{"compound": "InTi₂N MAX phase", "system": "In-site Pb, 1 in 8", "method": "PBEsol", "N(E) within ~0.4 eV of EF [states/eV per atom]": 0.540}
{"compound": "Ti2AlN", "space_group": "P63/mmc", "system": "Zn substituting for Al, 25% Zn", "method": "LDA", "N(E) within ~0.4 eV of EF [states/eV per atom]": 0.434}
{"compound": "tr6-CaSi₂", "system": "Ca-site La, 1 in 8", "method": "PBE", "N(E) within ~0.4 eV of EF [states/eV per atom]": 0.242}
{"compound": "layered TiLiO₂", "space_group": "R3̄m, rhombohedral", "system": "O-site N, 1 in 14", "method": "PBEsol", "N(E) within ~0.4 eV of EF [states/eV per atom]": 0.392}
{"compound": "Ti4C3N", "space_group": "Pm-3m", "system": "S substituting for N, 1 in 4", "method": "r²SCAN", "N(E) within ~0.4 eV of EF [states/eV per atom]": 0.253}
{"compound": "Nb₂TaCN₂", "space_group": "Imm2, orthorhombic", "system": "under +1.5% of biaxial strain in the (001) plane (on the ordered crystal's own axes)", "method": "PBE", "N(E) within ~0.4 eV of EF [states/eV per atom]": 0.391}
{"compound": "Ni₃PtSi₄", "space_group": "Pm, monoclinic", "method": "LAK", "N(E) within ~0.4 eV of EF [states/eV per atom]": 0.269}
{"compound": "YbC₆", "space_group": "P6₃/mmc, hexagonal", "system": "neutral interstitial N atom, 56-atom cell", "method": "PBEsol", "remark": "doubtful", "N(E) within ~0.4 eV of EF [states/eV per atom]": 0.361}
{"compound": "PdAu", "space_group": "R-3m", "system": "Ag substituting for Au, under -0.5% of biaxial strain in the (0001) plane ({111} on the underlying cubic axes), 1 in 16", "method": "PW91", "remark": "doubtful", "N(E) within ~0.4 eV of EF [states/eV per atom]": 0.604}
{"compound": "Zr4CN3", "space_group": "R-3m", "method": "r²SCAN+rVV10", "N(E) within ~0.4 eV of EF [states/eV per atom]": 0.263}
{"compound": "Ga₂NP", "space_group": "P3m1, trigonal", "method": "LDA", "N(E) within ~0.4 eV of EF [states/eV per atom]": 0.069}
{"compound": "MoNbSe₄", "space_group": "Pmma, orthorhombic", "method": "LDA", "remark": "doubtful", "N(E) within ~0.4 eV of EF [states/eV per atom]": 0.499}
{"compound": "fcc Al", "system": "neutral interstitial C atom, 36-atom cell", "method": "PBE", "N(E) within ~0.4 eV of EF [states/eV per atom]": 0.405}
{"compound": "RhO₂", "space_group": "P4₂/mnm, tetragonal", "method": "LDA", "N(E) within ~0.4 eV of EF [states/eV per atom]": 0.570}
{"compound": "Sn₂CoMnO₆", "space_group": "R3, rhombohedral", "method": "PBEsol", "remark": "not the ground state; doubtful", "N(E) within ~0.4 eV of EF [states/eV per atom]": 0.406, "electron spin polarization in an energy window around EF [%]": -21.35}
{"compound": "AgCa", "space_group": "Cmcm, orthorhombic", "method": "r²SCAN", "N(E) within ~0.4 eV of EF [states/eV per atom]": 0.527}